At the r2SCAN+rVV10 level, a shorted capacitor of polar (Pca21) Hf0.5Zr0.5O2 (001) between TaC(110) electrodes (8 cation planes thick, ordered alloy, rock-salt TaC strained to fit the film, abrupt single-domain model, polarization counted from cubic fluorite, at the interface that the polarization points away from) (remark: not checked against measurements; the film reconstructed here) shows a distance along the interface normal from the film's last cations to the 1st electrode layer of 2.52 Å, a buckling of the first electrode layer of 0.36 Å, an areal charge density σ of the nearer electrode half from Bader analysis of 2.17 e/nm², a Bader atomic charge averaged over the film's outermost O atoms of -1.33 e and a largest outward offset of the film's O from its terminal cation layer of 1.24 Å.

At the r2SCAN+rVV10 level, an orthorhombic (Pca2_1) ZrO₂(111) ferroelectric capacitor with Ru(0001) electrodes at zero bias (6 cation planes thick, hcp Ru strained to fit the film, abrupt single-domain model, polarization counted from cubic fluorite, with 1/2 O added and 1/2 H added for each outermost cation at its top interface, polarized toward the top interface, at the interface that the polarization points toward) (remark: not checked against measurements; the film reconstructed here) shows a distance along the interface normal from the film's last cations to the 1st electrode layer of 3.05 Å, a buckling of the first electrode layer of 0.23 Å, an areal charge density σ of the nearer electrode half from Bader analysis of 3.84 e/nm², a Bader atomic charge averaged over the film's outermost H atoms of -0.23 e, a Bader atomic charge averaged over the film's outermost O atoms of -1.22 e and a largest outward offset of the film's H from its terminal cation layer of 2.28 Å.

At the r2SCAN+rVV10 level, a polar orthorhombic Hf₀.₅Zr₀.₅O₂(001) thin film (space group Pca2_1) with silicon-terminated CoSi₂(001) top and bottom electrodes shorted together (8 cation planes thick, ordered alloy, fluorite-type CoSi2 strained to fit the film, abrupt single-domain model, polarization counted from cubic fluorite, with 1/2 H added for each outermost cation at its top interface, polarized away from the top interface, at the interface that the polarization points away from) (remark: not checked against measurements; the electrode is strained by up to 5.1%) shows a distance along the interface normal from the film's last cations to the 1st electrode layer of 2.93 Å, a buckling of the first electrode layer of 0.09 Å, an areal charge density σ of the nearer electrode half from Bader analysis of 6.60 e/nm², a Bader atomic charge averaged over the film's outermost H atoms of -0.68 e, a Bader atomic charge averaged over the film's outermost O atoms of -1.49 e and a largest outward offset of the film's H from its terminal cation layer of 1.46 Å.

At the r2SCAN+rVV10 level, a shorted capacitor of monoclinic (P21/c) ZrO2 (001) between Ni(001) electrodes (8 cation planes thick, clamped to the polar phase's lattice, twofold axis a along the polar phase's long axis, fcc Ni strained to fit the film, abrupt single-domain model, at the narrower of its two interfaces) (remark: not checked against measurements) shows a distance along the interface normal from the film's last cations to the 1st electrode layer of 2.59 Å, a buckling of the first electrode layer of 0.37 Å, an areal charge density σ of the nearer electrode half from Bader analysis of 0.65 e/nm², a mean magnetic moment in the electrode's first plane of 0.70 μB, a Bader atomic charge averaged over the film's outermost O atoms of -1.26 e and a largest outward offset of the film's O from its terminal cation layer of 1.12 Å.

At the r2SCAN+rVV10 level, an orthorhombic (Pca2_1) ZrO₂(001) ferroelectric capacitor with W(110) electrodes at zero bias (8 cation planes thick, bcc W strained to fit the film, abrupt single-domain model, polarization counted from cubic fluorite, with 1/2 N added for each outermost cation at its top interface, polarized toward the top interface, at the interface that the polarization points toward) (remark: not checked against measurements; the film reconstructed here) shows a distance along the interface normal from the film's last cations to the 1st electrode layer of 2.69 Å, a buckling of the first electrode layer of 0.59 Å, an areal charge density σ of the nearer electrode half from Bader analysis of 4.61 e/nm², a Bader atomic charge averaged over the film's outermost N atoms of -1.48 e, a Bader atomic charge averaged over the film's outermost O atoms of -1.27 e and a largest outward offset of the film's N from its terminal cation layer of 1.52 Å.

At the r2SCAN+rVV10 level, a shorted capacitor of wurtzite Al0.75Y0.25N (0001) between Zr(0001) electrodes (8 cation planes thick, ordered alloy with zigzag chains of the rarer cation, hcp Zr strained to fit the film, single domain, at the interface that the polarization points toward) (remark: not checked against measurements; an interface reacted) shows a distance along the interface normal from the film's last cations to the 1st electrode layer of 2.51 Å, a buckling of the first electrode layer of 0.42 Å, an areal charge density σ of the nearer electrode half from Bader analysis of 2.14 e/nm², a Bader atomic charge averaged over the film's outermost N atoms of -2.29 e and a largest outward offset of the film's N from its terminal cation layer of -0.03 Å.

At the r2SCAN+rVV10 level, a zero-bias junction of w-Al₀.₆₇Sc₀.₃₃N(0001) with Ti-terminated TiN(111) on both sides (8 cation planes thick, ordered alloy with zigzag chains of the rarer cation, rock-salt TiN strained to fit the film, single domain, with Mg in place of all the outermost cations at its top interface, polarized away from the top interface, at the interface that the polarization points toward) (remark: not checked against measurements; the electrode is strained by up to 5.6%) shows a distance along the interface normal from the film's last cations to the 1st electrode layer of 2.60 Å, a buckling of the first electrode layer of 0.23 Å, an areal charge density σ of the nearer electrode half from Bader analysis of -0.02 e/nm², a Bader atomic charge averaged over the film's outermost N atoms of -2.24 e and a largest outward offset of the film's N from its terminal cation layer of -0.49 Å.

At the r2SCAN+rVV10 level, a shorted capacitor of tetragonal (P4mm) PbTiO3 (001) on SrO-ended SrRuO3(001) and under SrO-ended SrMoO3(001) (17 cation planes thick, ending in TiO2, cubic perovskite SrRuO3 and cubic perovskite SrMoO3 strained to fit the film, abrupt single-domain model, polarized away from the top interface, reached by spontaneous reversal from the opposite polarity, at the interface that the polarization points toward) (remark: not checked against measurements; the film reconstructed here) shows a distance along the interface normal from the film's last cations to the 1st electrode layer of 1.94 Å, a buckling of the first electrode layer of 0.27 Å, an areal charge density σ of the nearer electrode half from Bader analysis of -0.29 e/nm², a Bader atomic charge averaged over the film's outermost O atoms of -1.29 e and a largest outward offset of the film's O from its terminal cation layer of -0.19 Å.

According to r2SCAN+rVV10, a short-circuited capacitor of tetragonal P4mm KNbO₃(001) with VN(001) electrodes (17 cation planes thick, ending in KO, rock-salt VN strained to fit the film, started as one domain, polarity named as it started, at the interface that the polarization points toward) (remark: not checked against measurements; the film split into two opposed domains, so its polarization and field are only means) has a distance along the interface normal from the film's last cations to the 1st electrode layer of 2.66 Å, a buckling of the first electrode layer of 0.82 Å, an areal charge density σ of the nearer electrode half from Bader analysis of 2.81 e/nm², a Bader atomic charge averaged over the film's outermost O atoms of -1.08 e and a largest outward offset of the film's O from its terminal cation layer of 0.50 Å.

According to r2SCAN+rVV10, (001)-oriented polar orthorhombic ZrO₂ (space group Pca2_1) between short-circuited titanium-terminated TiN(111) electrodes (8 cation planes thick, rock-salt TiN strained to fit the film, abrupt single-domain model, polarization counted from cubic fluorite, with 1/2 O removed and 1/2 N added for each outermost cation at its top interface, polarized toward the top interface, at the interface that the polarization points toward) (remark: not checked against measurements; the film reconstructed here) has a distance along the interface normal from the film's last cations to the 1st electrode layer of 2.58 Å, a buckling of the first electrode layer of 0.18 Å, an areal charge density σ of the nearer electrode half from Bader analysis of 6.52 e/nm², a Bader atomic charge averaged over the film's outermost N atoms of -1.82 e, a Bader atomic charge averaged over the film's outermost O atoms of -1.39 e and a largest outward offset of the film's N from its terminal cation layer of 1.27 Å.

According to r2SCAN+rVV10, an orthorhombic (Pca2_1) Hf₀.₅Zr₀.₅O₂(001) ferroelectric capacitor with Mo(110) electrodes at zero bias (8 cation planes thick, ordered alloy, bcc Mo strained to fit the film, abrupt single-domain model, polarization counted from cubic fluorite, with Pt in place of the metal of the electrode's first plane at its top interface, polarized away from the top interface, at the interface that the polarization points toward) (remark: not checked against measurements; an electrode reconstructed; the film reconstructed here) has a distance along the interface normal from the film's last cations to the 1st electrode layer of 2.60 Å, a buckling of the first electrode layer of 0.29 Å, an areal charge density σ of the nearer electrode half from Bader analysis of 0.70 e/nm², a Bader atomic charge averaged over the film's outermost O atoms of -1.26 e and a largest outward offset of the film's O from its terminal cation layer of 1.10 Å.

According to r2SCAN+rVV10, a short-circuited Ir(111)/Hf₀.₅Zr₀.₅O₂(111)/Ir(111) capacitor with the film in the ferroelectric Pca2_1 phase (6 cation planes thick, ordered alloy, fcc Ir strained to fit the film, abrupt single-domain model, polarization counted from cubic fluorite, with 1/2 N added for each outermost cation at its top interface, polarized away from the top interface, at the interface that the polarization points away from) (remark: not checked against measurements) has a distance along the interface normal from the film's last cations to the 1st electrode layer of 3.33 Å, a buckling of the first electrode layer of 0.41 Å, an areal charge density σ of the nearer electrode half from Bader analysis of 3.96 e/nm², a Bader atomic charge averaged over the film's outermost N atoms of -0.88 e, a Bader atomic charge averaged over the film's outermost O atoms of -1.22 e and a largest outward offset of the film's N from its terminal cation layer of 2.22 Å.